DFT results

| formula | space group | system | method | remark | result |
|---|---|---|---|---|---|
| rhombohedral SrPtZnGa | R3m | - | PET-OMat-S (machine-learned potential) | - | formation energy from the elements -0.63 eV per atom |
| double perovskite barium yttrium niobate | - | - | SevenNet-0 (machine-learned potential) | - | formation energy from the elements -3.09 eV per atom |
| monoclinic InAsS4 | P2/m | freestanding sheet, thickness 1 layer | PBE+D3(BJ) | - | formation energy from the elements -0.11 eV per atom |
| monoclinic NbReGe4(100) slab | C2/m | d_slab = 8.3 Å | DFT (PBEsol) | - | near-Fermi-level density of states (DOS, window half-width ≈ 0.2 eV) 0.665 states/eV per atom |
| tetragonal RuCuAl4 | I422 | - | DFT (PBE) | - | frequency of the lowest Γ-point optical mode (negative values denote imaginary frequencies) 140.4 cm^-1 |
| W2Mo2S5Se3 | P3m1 | Sb substituting for W (site 1 of 2), 1 in 6 | PBE+D3(BJ) | doubtful | net spin magnetisation per cell 0.112 μ_B; maximum spin magnetic moment on a single atom 0.035 μ_B |
| tetragonal ordered Cs0.5K0.5F | P4/mmm | neutral point defect V_K, 32-atom supercell | vdW-DF2 | - | net spin magnetisation per cell 1 μ_B; maximum spin magnetic moment on a single atom 0.084 μ_B |
| hexagonal NaCuAs | P63/mmc | point defect Ti_Na, 1 of 8 replaced | r2SCAN meta-GGA | doubtful | substitutional energy -0.82 eV |
| orthorhombic Ge5Si(010) slab | Imm2 | film thickness: 18.0 Å, termination: H | GLLB-SC | - | calculated direct gap Eg,dir 1.207 eV |
| monoclinic ZnPS3 | C2/m | - | PBE+D3(BJ) | - | average electron effective mass 0.29 m₀ |
| cubic Ni7Ag | Fm-3m | point defect Co_Ni (next to 2 Ag and 10 Ni), 3.57% Co-doped | DFT (PBEsol) | - | near-Fermi-level density of states (DOS, window half-width ≈ 0.4 eV) 1.534 states/eV per atom; near-EF spin polarization -58.47 %; maximum spin magnetic moment on a single atom 1.777 μ_B |
| alpha-LiH2N | I-4 | neutral point defect V_H (site 1 of 2), 32-atom supercell | HSE06 hybrid DFT | - | calculated electronic gap between occupied and empty levels 2.757 eV; net spin magnetisation per cell 1 μ_B; maximum spin magnetic moment on a single atom 0.589 μ_B |